Simulation summary

compound, symmetry, case, theory, calculated E_gap [eV], lab value
Ca2 Cd1 H6, I4/mmm, -, HSE06 hybrid DFT, 0.76, -
Ag3 Ba2 O6 Y1, P4/mmm, at 16 GPa, optB88-vdW, 0.00, -
CsCoS2, R3m, on the lattice of CsIrS2, PBEsol+SOC, 0.56, -
La1 Lu1 O3, P3m1, -0.8% biaxial strain in the (11-20) plane, r2SCAN meta-GGA, 4.51, "unstrained La1 Lu1 O3 (perovskite, Pnma): optical gap 5.6 eV"
In1 Pd3, Pm-3m, +3.6% biaxial strain in the (110) plane, SCAN+rVV10, 0.00, -
In1 Nb1 O4, P2/c, +1.6% uniaxial strain along [100], r2SCAN meta-GGA, 3.70, -
BTe, P-3m1, -, HSE06+D3(BJ), 2.28, -
Cl6 I1 Rb1, R-3m, -, revM11, 6.83, -
Al1 B1 Cu4 Ga2 S8, C2, "-1.5% biaxial strain in the (001) plane, other dimensions held", HSE06 hybrid DFT, 2.93, -
Na6 O7 Si2, P2/c, +1% biaxial strain in the (001) plane, GW (G0W0 from r²SCAN), 6.11, -
As4 Be1 Mg1 Pb1 Sn1, C2, -, r2SCAN meta-GGA, 0.30, -
Fe1 Mn5, Cm, +1.6% biaxial strain in the (100) plane, HSEsol, 0.00, -
WIr5, Amm2, +1.2% biaxial strain in the (100) plane, r2SCAN meta-GGA, 0.00, -
ZrRuMnAl, F-43m, "+1.6% uniaxial strain along [001], other dimensions held", DFT (PBEsol), 0.00, -
Cd2 Mg6 Se9 Te3 Zn4, Pm, -, HSE06 hybrid DFT, 1.54, -
Ni1 Se1 Te1, P2_13, at 7.5 GPa, HSE06 hybrid DFT, 0.00, -
Ge1 O4 Si1, Cmmm, -, HSE06 hybrid DFT, 5.38, -
Mo3 Se8 W1, P-6m2, -2% biaxial strain in the (0001) plane, M06-SX, 1.63, -
C10H7F2N3O, P-1, -, HSE06+D3, 4.40, -
Ag2 Se3 Si1, Cc, at 6 GPa, TASK, 2.27, -
Ge1 I2 La2, R-3m, at 2 GPa, HSE06 hybrid DFT, 0.60, -
Li4 Mg1 P2, Cmmm, -, rev-vdW-DF2, 0.00, -
Cd1 Hg1 S4 Zn2, Ama2, -, HSEsol, 1.78, -
In2Ga7, P-31m, -, r2SCAN meta-GGA, 0.00, -